Calculated properties

At the ωB97M-V/SMD//B3LYP-D4 with no outer waters level, Zr(OH)₄(H₂O)₂ + C₄H₄O₄ = Zr(C₄H₂O₄)(OH)₂(H₂O)₂ + 2 H₂O (aqueous) (ligand, in any protonation state: maleate) (remark: not checked against measurements, and ωB97M-V/SMD's mean absolute error on binding constants is 9.3 log units) shows a log Keq at 25 °C of 8.8 and a standard free energy of reaction (ΔG°_r, 25 °C) of -50.4 kJ mol⁻¹.